PBEsol ΔSCF on HSE06 geometries run on a-SiO2 on a-InGaZnO4 (model 2), Si atom (bonded to 1 H at 1.48 Å and 3 O at 1.62 to 1.64 Å; bonded to the added H; 0.8 Å into the amorphous SiO2 from the interface) at an O vacancy with added H (charge +1; 0.1 Å into the amorphous SiO2 from the interface) in a stack (remark: atoms' shifts narrowly missed their lab check; one small model of the interface; includes a wider rearrangement of the stack; the frozen core made Si's shifts 12% too large in test molecules) finished: ΔEB(Si 2p) relative to the same atom in the defect-free system = -0.11 eV, initial-state part of the defect-induced Si 2p BE shift (same atom, with vs. without the defect) = -0.11 eV, core-hole screening contribution to the Si 2p shift with respect to the same atom in the absence of the defect = 0.00 eV
r2SCAN+rVV10 run on low-cristobalite SiO2(101) carrying 4.9 single silanol (≡Si–OH) sites per nm², etch step (*O)2(*S)SiF + HF(g) + NH3(g) → (*O)2SiF2 + *SH + NH3(g) (HF breaking the Si-S back bond, with NH3 as the proton's relay; S in place of one of the site's O neighbours), supercell cross-section 1.63 nm² finished: change in outward dipole moment per cell after the reaction step and removal of any gaseous product, relative to the surface before the step = 0.04 e Å
harmonic transition-state theory on r2SCAN+rVV10//rev-vdW-DF2 run on Ir(CH2CHCH2)(CO)3* → Ir(CH2CHCH)(CO)3* + H* on Ir(111) precovered with 7.4 O/nm², cell cross-section 1.61 nm^2 (remark: the same calculation in rev-vdW-DF2 missed its lab check on clean surfaces' barriers; the barrier may be far too high, as the path may not begin at the reactant's lowest pose; may be too fast, as any rise to the separated fragments isn't counted) finished: log10 of the reactive sticking coefficient at 300 °C, neglecting site blocking by the layer = 0.0
CCSD(T)//ωB97X-D3(BJ) run on gas-phase dissociative electron attachment e⁻ + GaCpMe2 → GaMe2⁻ + Cp (remark: not checked against measurements) finished: minimum energy thermochemically required for the reaction at 0 K = 1.99 eV
r2SCAN+rVV10 run on a 4-atom Ni cluster on bare GaN(10-10), lowest heaped or upright form finished: net Hirshfeld spin moment of the cluster = 3.6 μB
transition-state theory on rev-vdW-DF2//r2SCAN+rVV10 run on amorphous Si3N4 with 4.3 NH2 and 4.3 NH per nm², etch step (*N)3Si(OH) + H2O(g) + H2O(g) → (*N)2Si(OH)2 + *NH + H2O(g) (H2O breaking the Si-N back bond, with a second H2O as the proton's relay), at the Si that starts bonded to O at 1.65, N at 1.74, N at 1.75 and N at 1.77 Å, whose 1.75 Å bond breaks, 1.16 nm² cell (remark: r2SCAN+rVV10 missed its lab check on barriers; a lower path may exist; its edge-sharing tetrahedra may be unusually reactive; one patch of a glass that a learned potential made; one site of one small amorphous model; the surface is metastable, as it has a lower form) finished: log₁₀[k(25 °C)/s⁻¹] for reaction from the adsorbed complex = -33.2, log₁₀[k(250 °C)/s⁻¹] for reaction from the adsorbed complex = -14.5, log₁₀[k(600 °C)/s⁻¹] for reaction from the adsorbed complex = -4.6
HSE06 ΔSCF on r2SCAN+rVV10 geometries run on clean m-ZrO2(-111), surface Zr atom (bonded to 6 O, and to C of the adsorbate; 0.8 Å below the adsorbate-free surface's top heavy atom) beside intact adsorbed InMe3, surface coverage 0.75 nm⁻² (remark: its lab check passed, but had no case like this; less sure for a transition metal in a compound) finished: Zr 3d5/2 core-level shift with respect to the substrate line = 0.07 eV
PBEsol ΔSCF on r2SCAN+rVV10 geometries run on bare Ru(0001), C atom (bonded to 3 H and N; one of 8 alike) of intact adsorbed Zr(NMe2)4, coverage 0.99 per nm² (remark: not checked against measurements) finished: core-level C 1s binding-energy shift (relative to C bonded to 3 H and N in gaseous Zr(NMe2)4, a mean over 8 such atoms, after adding the adsorbate-free surface's work function) = -0.35 eV
r2SCAN+rVV10 run on a shorted capacitor of polar (Pca21) Hf0.5Zr0.5O2 (001) between Mo(110) electrodes, 8 cation planes thick, ordered alloy, bcc Mo strained to fit the film, abrupt single-domain model, polarization counted from cubic fluorite, with W in place of the metal of the electrode's first plane at its top interface, polarized toward the top interface, planes counted from the interface that the polarization points away from (remark: not checked against measurements) finished: local density of states at the Fermi energy in cation plane 1 = 0.095 per eV per cation, local density of states at the Fermi energy in cation plane 2 = 0.0055 per eV per cation, local density of states at the Fermi energy in cation plane 3 = 0.00027 per eV per cation, local density of states at the Fermi energy in cation plane 4 = 2.3e-05 per eV per cation, local density of states at the Fermi energy in cation plane 5 = 4.8e-05 per eV per cation, local density of states at the Fermi energy in cation plane 6 = 0.00063 per eV per cation
harmonic transition-state theory on RPBE//rev-vdW-DF2 run on elementary step SiCl4* + * → SiCl3* + Cl* on Mo(111) (remark: it probably has a faster way to split; no saddle, as the path falls straight to the products; a reactant or product has no intact minimum; further bonds break past the saddle) finished: log10(k_rev/s⁻¹) at 300 °C, per site at unit coverages = -9.6
rev-vdW-DF2 run on loss of one H atom from adsorbed Hf(NH)Cl2 to the Hf/N-terminated HfN(100) surface, leaving HfNCl2* and H* (remark: this method missed its lab check; the barrier may be too low, as DFT didn't follow the whole path) finished: forward barrier Ea,fwd, referenced to the adsorbed reactant = 0.98 eV
r2SCAN ΔSCF run on alpha-Al2O3 (space group R-3c), C on Al's site next to Ca on Al's site, charge -2, atom: C with 2 O at 1.32 to 1.40 Å, 1 Al at 2.25 Å and 1 Ca at 2.79 Å, part of the defect (remark: such values missed their lab check; less sure, as charge may have moved towards the hole) finished: C 1s binding energy minus that of carbon substituting for aluminum in charge state +1 = -4.99 eV, final-state contribution to the C 1s core-level shift relative to C on the Al site in charge state +1 = -0.23 eV
r2SCAN molecular dynamics run on MoS2, lattice Mo atom given an initial recoil energy, 2H polytype, 6-fold S-coordinated, 150-atom supercell at 0 K, r2SCAN+rVV10 lattice constants, recoil ~3° off a bond axis, pointing away from that neighbour, 42° from the nearest bond direction, 47° from the c axis, impact parameter 1.3 Å to the S atom 3.8 Å ahead (remark: not checked against measurements) finished: stored energy of the relaxed damage for a recoil energy of 27.1 eV = 8.77 eV, stored energy of the relaxed damage for a recoil energy of 29.7 eV = 7.31 eV
r2SCAN+rVV10 run on single Sc atom on free-standing monolayer 1H-MoTe2 with one Te of the top layer substituted by O (remark: not checked against measurements; a trap on the path costs more to leave; from below, a trap on the path costs more to leave; the highest hop lies on one face, not in the crossing) finished: activation energy for passing through the sheet from above, starting from the landing site = 2.13 eV, ΔE‡ for upward passage through the sheet, relative to the landing site on the lower face = 0.41 eV
PBEsol with a finer k-mesh on r2SCAN+rVV10 geometries run on a shorted capacitor of wurtzite Al0.67Sc0.33N (0001) between Pt(111) electrodes, 8 cation planes thick, ordered alloy with zigzag chains of the rarer cation, fcc Pt strained to fit the film, abrupt single-domain model, polarized from bottom to top, with one added H atom in the layer of cation plane 6 from the bottom, one per 55 Å², neutral cell (remark: not checked against measurements) finished: ΔEf(added H), H2 reference at 0 K, uncorrected = 0.30 eV
r²SCAN run on a-InGaO (In:Ga = 3:1), O atom (neighbours Ga at 1.85 Å (which has 5 O), In at 2.05 Å (5 O), In at 2.12 Å (5 O); 2.39 Å from the defect) at an O vacancy (charge +2; the missing O was bonded to 3 In and 1 Ga; nearest metals In at 2.2 Å, Ga at 2.2 Å, In at 2.3 Å, In at 2.5 Å and In at 3.3 Å) (remark: such values missed their lab check; a learned potential made the glass; the structure isn't a minimum in HSE06) finished: C_Q (e²qQ/h) of ¹⁷O = 4.42 MHz, quadrupole asymmetry parameter η = 0.23